DFT results

compound  system  functional  remark  log k upper limit (base 10, k in s⁻¹) at 300 °C and 100 Pa N2
gas-phase reaction Ru(chd)(CO)3 → Ru(chd)(CO)2 + CO  chd: 1,3-cyclohexadiene  a collision-limit estimate on ωB97M-V//PBE0-D3(BJ) with Lindemann falloff  not checked against measurements  4.0
gas-phase reaction ZnF2 → ZnF + F  -  a collision-limit estimate on ωB97M-V//PBE0-D3(BJ) with Lindemann falloff  not checked against measurements  -33.8
gas-phase reaction Ru(EtCp)(dmpd) → Ru(cyclo[C(CH2)CHCHCHCH])(dmpd) + CH3  dmpd: 2,4-dimethylpentadienyl  a collision-limit estimate on ωB97M(2)//PBE0-D3(BJ) with Lindemann falloff  not checked against measurements  -12.1
gas-phase reaction CH3NHCN → CH3 + NHCN  -  a collision-limit estimate on r2SCAN-D4//PBE0-D3(BJ) with Lindemann falloff  not checked against measurements  -8.5
gas-phase reaction cyclo[C(CO)CHCHCHCH] → cyclo[CCHCHCHCH] + CO  -  a collision-limit estimate on ωB97M(2)//PBE0-D3(BJ) with Lindemann falloff  not checked against measurements  -11.5
gas-phase reaction Ni(acac)2 → Ni(acac) + acac  acac: acetylacetonate  a collision-limit estimate on ωB97M-V//PBE0-D3(BJ) with Lindemann falloff  not checked against measurements; spin-contaminated; a ground state's spin is unsure  -11.2
gas-phase reaction CH3NC(CH3)NCH2 → CH3C(N)NCH2 + CH3  -  a collision-limit estimate on ωB97M-V//PBE0-D3(BJ) with Lindemann falloff  not checked against measurements  -10.2
the gas-phase reaction AlH(CH3)I → AlHI + CH3  -  a collision-limit estimate on r2SCAN-D4//PBE0-D3(BJ) with Lindemann falloff  not checked against measurements  -11.8
gas-phase reaction cyclo[CH(SiH3)CHCHCHCH] → cyclo[C(SiH3)CHCHCHCH] + H  -  a collision-limit estimate on r2SCAN-D4//PBE0-D3(BJ) with Lindemann falloff  not checked against measurements  -13.0
gas-phase reaction NbH3Cp2 → NbHCp2 + H2  -  a collision-limit estimate on ωB97M(2)//PBE0-D3(BJ) with Lindemann falloff  not checked against measurements; the products need a change of spin  6.4
gas-phase reaction ZrI4 → ZrI3 + I  -  a collision-limit estimate on CCSD(T)//PBE0-D3(BJ) with Lindemann falloff  not checked against measurements  -13.6
gas-phase reaction Si(CH3)3(OCH(CH2N(CH3)2)(CH3)) → Si(CH3)3(OCH(CH2NCH3)(CH3)) + CH3  -  a collision-limit estimate on PBE0-D3(BJ) with Lindemann falloff  not checked against measurements  -8.6